{"compound": "PtWNb6", "space_group": "I4/mmm, tetragonal", "method": "DFT-r2SCAN", "worst-axis ρ0λ [×10⁻¹⁶ Ω m²]": 14.7}
{"compound": "Zn2Au4MgLa", "space_group": "R-3m, rhombohedral", "method": "DFT-r2SCAN", "principal component of the electric field gradient at the lanthanum site [×10²¹ V/m²]": -2.89, "ηQ(La)": 0.00, "absolute value of the nuclear quadrupole coupling constant of lanthanum [MHz]": 14.4, "highest zero-field quadrupole resonance frequency of the La nuclei [MHz]": 3.09, "principal component of the electric field gradient at the magnesium site [×10²¹ V/m²]": 0.35, "ηQ(Mg)": 0.00}
{"compound": "Ni3Mg2Si2", "space_group": "Pmma, orthorhombic", "method": "DFT-r2SCAN", "ε′(633 nm)": -7.1, "imaginary part of the dielectric function at 633 nm": 19}
{"compound": "GaFeMnCr", "space_group": "I-4m2, tetragonal", "method": "DFT-r2SCAN", "absolute value of the nuclear quadrupole coupling constant of manganese [MHz]": 7.39, "highest zero-field quadrupole resonance frequency of the Mn nuclei [MHz]": 2.22, "principal component of the electric field gradient at the iron site [×10²¹ V/m²]": 5.16, "ηQ(Fe)": 0.00, "principal component of the electric field gradient at the gallium site [×10²¹ V/m²]": -1.77, "ηQ(Ga)": 0.00}
{"compound": "Gd3MgPdCd2Ga2", "space_group": "Amm2", "method": "DFT-r2SCAN", "formation energy [eV per atom]": -0.61}
{"compound": "AgIn3P2Se2", "space_group": "P-4m2", "method": "r2SCAN+rVV10", "occupied P 3p band centre relative to the VBM [eV]": -3.00, "selenium 4p occupation number per atom": 4.7, "occupied Se 4p band centre relative to the VBM [eV]": -2.86}
{"compound": "RhCo3Mn4", "space_group": "I4/mmm, tetragonal", "method": "DFT-r2SCAN", "unscreened plasma frequency [eV]": 4.29, "root mean square (RMS) electron velocity on the Fermi surface [×10⁵ m/s]": 3.67, "product of electrical resistivity ρ and carrier mean free path λ [×10⁻¹⁶ Ω m²]": 11.0, "minimum plasma energy ħω_p [eV]": 4.22, "ωp,max [eV]": 4.33, "resistivity scaling figure of merit ρλ for the best axis [×10⁻¹⁶ Ω m²]": 10.6}
{"compound": "Sn3Ni12Ti", "space_group": "P4/mmm, tetragonal", "method": "DFT-r2SCAN", "unscreened plasma energy of the conduction electrons [eV]": 2.04, "smallest principal Drude plasma energy ħω_p [eV]": 1.79, "lowest plasmon energy [eV]": 16.12, "−Re(ε)/Im(ε) at a wavelength of 633 nm": 0.50, "absorptance averaged over the solar spectrum in the opaque limit [%]": 35, "daylight transmittance of a 10 nm film [%]": 23}